r2SCAN+rVV10 gives K3 La1 Sb2 Te6 (C2/m) a band center ε_5s − E$_{VBM}$ of occupied Sb states of -8.16 eV, a per-atom electron population of the occupied Sb(5p) states of 2.6, a per-atom electron population of the occupied Te(5s) states of 1.8, a band center ε_5s − E$_{VBM}$ of occupied Te states of -10.14 eV, a per-atom electron population of the occupied Te(5p) states of 4.7 and a band center ε_5p − E$_{VBM}$ of occupied Te states of -1.53 eV.
r2SCAN+rVV10 predicts that As2 Fr2 In1 Li1 (Ibam) has a band center ε_4p − E$_{VBM}$ of occupied As states of -1.44 eV.
r2SCAN+rVV10 predicts that Ag3 Cs1 Tb2 Te5 (Cmcm) has a band center ε_5s − E$_{VBM}$ of occupied Te states of -11.17 eV, a per-atom electron population of the occupied Te(5p) states of 4.8 and a band center ε_5p − E$_{VBM}$ of occupied Te states of -2.55 eV.
r2SCAN+rVV10 gives Cl6 Fr2 Gd1 K1 (Fm$\bar{3}$m) a band center ε_3p − E$_{VBM}$ of occupied Cl states of -0.80 eV.
r2SCAN+U predicts that Br6 Ca1 Ce1 K1 (P$\bar{3}$1c) has a band center ε_4p − E$_{VBM}$ of occupied Br states of -2.28 eV.
r2SCAN+rVV10 predicts that Rb3LaSb2Te6 (C2/m) has a band center ε_5s − E$_{VBM}$ of occupied Sb states of -8.13 eV, a per-atom electron population of the occupied Sb(5p) states of 2.6, a per-atom electron population of the occupied Te(5s) states of 1.8, a band center ε_5s − E$_{VBM}$ of occupied Te states of -10.10 eV, a per-atom electron population of the occupied Te(5p) states of 4.7 and a band center ε_5p − E$_{VBM}$ of occupied Te states of -1.48 eV.
r2SCAN+rVV10 gives elpasolite Cs$_2$KGdCl$_6$ a band center ε_4f − E$_{VBM}$ of occupied Gd states of -2.51 eV, a per-atom electron population of the occupied Cl(3p) states of 5.6 and a band center ε_3p − E$_{VBM}$ of occupied Cl states of -0.82 eV.
r2SCAN gives As4 Ca3 Ga2 (Pnnm) a band center ε_4p − E$_{VBM}$ of occupied As states of -2.29 eV.